Formula & Method & Remark & Material density [g/cm³] \\
\hline
amorphous Ge29As21Te42Se8 & r²SCAN+rVV10 & a learned potential made the glass & 5.14 \\